CaMg2WO6 (P21/c) by DFT-PBEsol => alloy formation enthalpy from the P21/c parent compounds Ca3WO6 and Mg3WO6 52.10 meV atom⁻¹